Computed values

crystal  symmetry  case  functional  volume [Å³ per atom]
C$_{6}$H$_{14}$P$_{4}$O$_{4}$Te$_{2}$  #2  -  r²SCAN+D3(BJ)  14
Mg$_{2}$Zn$_{2}$SeTe$_{3}$  #115  -  r2SCAN meta-GGA  29
Hf$_{4}$ZrN$_{4}$  #87  -  r2SCAN meta-GGA  13
BeHg$_{3}$Te$_{4}$  #121  -  SCAN+rVV10  30
SrPbSn2O6  I-42m  +1.5% biaxial strain in the (100) plane  HSE06 hybrid DFT  14
In$_{4}$NPAs$_{2}$  #115  -  WC  24
SrCuZnAs$_{2}$  #22  F222 order  PET-OMAD-S (machine-learned potential)  20
Ti$_{2}$IrCo  #166  -  DFT (PBEsol)  14
C$_{2}$HCl$_{5}$  #62  at 1.5 GPa  PET-OMat-S+D3(BJ) (machine-learned potential)  19
BaPt$_{2}$BiSb  #11  -  r2SCAN meta-GGA  25
HfTa3C4  C2/m  -  MACE-MPA-0 (machine-learned potential)  11
ordered In$_{0.25}$Al$_{0.75}$P  #38  +1% biaxial strain in the (100) plane  MACE-MPA-0 (machine-learned potential)  22
Sr2MgCd3  Cm  -  HSE06 hybrid DFT  30
Ca$_{2}$LaIr  #63  -  DFT (PBEsol)  30
CdMnTe2  Cm  -  SevenNet-0 (machine-learned potential)  34
Sr$_{2}$RhCdN  #123  +1% uniaxial strain along [001]  DFT-LDA  21